Simulation summary

formula  case  functional  remark  C_Q(⁷¹Ga) [MHz]
a-InGaZnO4 model prepared by cooling at 270 K/ps  Ga atom (bonded to 4 O at 1.83 to 1.92 Å), defect-free, melt-quenched sample 4  r2SCAN with semicore states  such values missed their lab check; a learned potential made the glass  18.7